Simulation summary

CaYS2 (space group P4/mmm) by HSE06 → density of states within about 0.2 eV of the Fermi energy 0.249 states/eV per atom, mean carrier speed at the Fermi energy 9.154 10⁵ m/s
tetragonal calcium nickel carbide CaNiC (space group P4_2/mmc, #131), on the lattice of CaNiN by WC → density of states within about 0.2 eV of the Fermi energy 0.403 states/eV per atom, maximum local spin moment 0.000 Bohr magnetons
orthorhombic intermetallic ZrIrRhNi (space group Pmmm, #47) by r²SCAN → density of states within about 0.2 eV of the Fermi energy 0.884 states/eV per atom, mean carrier speed at the Fermi energy 3.577 10⁵ m/s, Drude ħω_p (rms average over x, y and z) 5.215 eV, direction-averaged resistivity scaling figure of merit (ρ0λ) 8.446 10⁻¹⁶ Ω m²
monoclinic AlGa3N3Sb (space group Cm, #8) by HSE06 → density of states within about 0.2 eV of the Fermi energy 0.145 states/eV per atom
NbRuCu (space group P63/mmc), on the lattice of NbRuIr by vdW-DF-cx → density of states within about 0.2 eV of the Fermi energy 0.885 states/eV per atom
Ni2AuSn (space group Fm-3m) by LAK → density of states within about 0.2 eV of the Fermi energy 0.535 states/eV per atom, mean carrier speed at the Fermi energy 6.775 10⁵ m/s
tetragonal vanadium tungsten silicide V2WSi2 (space group P4/mbm, #127) by GGA-PBEsol (remark: doubtful: the average over energy may be far from the value at the Fermi level itself, and can even change the other way) → density of states within about 0.2 eV of the Fermi energy 0.826 states/eV per atom
rhombohedral intermetallic BaAu3 (space group R-3m, #166) by GGA-PBEsol → density of states within about 0.2 eV of the Fermi energy 0.310 states/eV per atom, G_VRH 20.47 GPa, Hill Young's modulus EH 55.24 GPa, single-crystal elastic constant C11 120.6 GPa, single-crystal elastic constant C12 70.29 GPa, single-crystal elastic constant C13 29.45 GPa
MoPt2-type VPt2 (space group Immm, #71) by LDA → density of states within about 0.2 eV of the Fermi energy 0.686 states/eV per atom, mean carrier speed at the Fermi energy 4.659 10⁵ m/s, Drude ħω_p (rms average over x, y and z) 5.735 eV, direction-averaged resistivity scaling figure of merit (ρ0λ) 8.293 10⁻¹⁶ Ω m²
hexagonal strontium silver phosphide SrAgP (space group P-6m2, #187) by r²SCAN → density of states within about 0.2 eV of the Fermi energy 0.128 states/eV per atom
α′-Ag3In, +5.4% shear strain between [110] and [001] by GGA-PBEsol → density of states within about 0.2 eV of the Fermi energy 0.295 states/eV per atom, mean carrier speed at the Fermi energy 12.09 10⁵ m/s, shear stress τ 1.907 GPa
cubic intermetallic CaAg2In (space group Fm-3m, #225) by HISS → density of states within about 0.2 eV of the Fermi energy 0.350 states/eV per atom
Co5In (space group P-62m) by r²SCAN → density of states within about 0.2 eV of the Fermi energy 0.767 states/eV per atom, near-EF spin polarization -64.34 %, maximum local spin moment 1.911 Bohr magnetons
tetragonal calcium silver germanide CaAg2Ge2 (space group I4/mmm, #139), -2% uniaxial strain along [110] by HSE06 → density of states within about 0.2 eV of the Fermi energy 0.265 states/eV per atom, E_strained − E_unstrained 1.976 meV per atom, uniaxial normal stress (compression negative) -1.483 GPa
tetragonal intermetallic AgCu8 (space group I4/mmm, #139), +0.8% biaxial strain in the (001) plane by HSE06 (remark: doubtful: the k-mesh, or the interpolation on it, may be too coarse) → density of states within about 0.2 eV of the Fermi energy 0.233 states/eV per atom
orthorhombic intermetallic ZrNi5 (space group Cmmm, #65) by HISS → density of states within about 0.2 eV of the Fermi energy 0.300 states/eV per atom